According to DFT (LDA), Ti4CoAg (P4/mmm) has a theoretical bandgap energy of 0.00 eV.
At the DFT-HSE06 level, the SrCoAsO6 (11-20) surface (#149) (9.7 Å thin film) shows an EA of 5.99 eV.
At the DFT-r2SCAN level, LiAuHg4In2S8 (#6) (remark: doubtful: the cell and its end members may not have kept one structure) shows a mixing enthalpy with respect to Pmn21 LiHg2InS4 and Pmn21 AuHg2InS4 of 0.811 meV/atom.
According to DFT-HSE06, Ag substituting for Au in ZrAu (P4/nmm) (1 in 16) has a DOS near EF (about ±0.4 eV) of 0.424 states/eV per atom.
At the rSCAN level, a V_{Rh}⁰ center (site 2 of 4) in Rh8Pt3 (#12) (33-atom simulation cell) shows a DOS near EF (about ±0.4 eV) of 1.427 states/eV per atom.
According to WC, the MgRuIrGe (110) surface (#216) (4.3 Å thin film) has a vacuum work function of 4.26 eV.
At the r2SCAN+D3(BJ)-ATM level, Au substituting for Zn in orthorhombic ZnGeN2 (Pna21) (1 in 8) shows a total spin magnetic moment of the cell of 1 μB and a maximum site-projected spin moment of 0.321 μB.
According to r2SCAN-L, Pt3SO3 (#167) (remark: doubtful) has a DOS near EF (about ±0.4 eV) of 0.893 states/eV per atom.